Calculations on MoFe4Au [F-43m] with TM (remark: doubtful: it includes the strain energy of another functional's geometry) yield an enthalpy of formation of 0.06 eV/atom. Calculations on Al4Ga2N5P [P3m1] with hybrid DFT (HSE06) (remark: doubtful: it includes the strain energy of another functional's geometry) yield an enthalpy of formation of -0.94 eV/atom. With DFT (LDA), we obtain for IrNi3Si2 [P-6m2] (remark: doubtful: it includes the strain energy of another functional's geometry) an enthalpy of formation of -0.48 eV/atom. Calculations on HfNb2Mo [Immm] with MACE-MPA-0 (machine-learned potential) yield an enthalpy of formation of -0.07 eV/atom. With DFT (r2SCAN), we obtain for Ca2In4O9Sr [R32] an enthalpy of formation of -2.29 eV/atom. Calculations on C12Y [Fm-3m] with OFR2 yield an enthalpy of formation of 1.85 eV/atom. With PBEsol+D3(BJ), we obtain for AgSn [Pm-3m] (remark: doubtful: it includes the strain energy of another functional's geometry) an enthalpy of formation of 0.08 eV/atom. With DFT (PBEsol), we obtain for CaSe4V2 [Pnma] an enthalpy of formation of -1.02 eV/atom. Calculations on Cd2PbS3 [P3m1] with DFT (LDA) (remark: doubtful: it includes the strain energy of another functional's geometry) yield an enthalpy of formation of -0.52 eV/atom. With DFT (r2SCAN), we obtain for CoCrF6 [R-3] an enthalpy of formation of -2.61 eV/atom. Calculations on Sr2PtNi3 [R-3m] with r2SCAN+rVV10 yield an enthalpy of formation of -0.22 eV/atom. With hybrid DFT (HSE06), we obtain for Cu2Ni5Sn [I4/mmm] an enthalpy of formation of 0.00 eV/atom. Calculations on CInN2Ti4 [P-6m2] with RPA@r2SCAN yield an enthalpy of formation of -1.15 eV/atom. Experimentally, Cr3Si (Pm-3n) has a formation enthalpy of -30 kcal/mol (298 K). Calculations on trichromium silicide [Fm-3m] with MACE-MPA-0 (machine-learned potential) yield an enthalpy of formation of -0.17 eV/atom. With PET-MAD-S 1.6 (machine-learned potential), we obtain for Al2Cu2Hf2IrPt [Fmm2] an enthalpy of formation of -0.66 eV/atom. With AM05, we obtain for TeZr7 [Fm-3m] (remark: doubtful: it includes the strain energy of another functional's geometry) an enthalpy of formation of -0.20 eV/atom. With rev-vdW-DF2, we obtain for Ni2Pb3Se5 [Cmmm] an enthalpy of formation of -0.22 eV/atom. Calculations on Rh2CoSb [I4/mmm] with DFT (PBEsol) yield an enthalpy of formation of -0.20 eV/atom. Calculations on HfSeTe3 [Ama2] with SevenNet-l3i5 (machine-learned potential) yield an enthalpy of formation of -0.61 eV/atom. Calculations on BaCaInO6Ru [F-43m] with DFT (r2SCAN) (remark: not the ground state) yield an enthalpy of formation of -2.12 eV/atom. With hybrid DFT (HSE06), we obtain for BaCaTaNbO6 [F-43m] (remark: doubtful: it includes the strain energy of another functional's geometry) an enthalpy of formation of -2.84 eV/atom. With DFT (PBEsol), we obtain for Co4CrHf5 [P4/mmm] an enthalpy of formation of -0.28 eV/atom. With DFT (r2SCAN), we obtain for Mg3Be4S3Te4 [R3m] an enthalpy of formation of -0.83 eV/atom. With PET-OMAD-S (machine-learned potential), we obtain for AgInSn2Te4 [Imma] (Imma atomic arrangement with 62% mixed pairs) an enthalpy of formation of -0.21 eV/atom.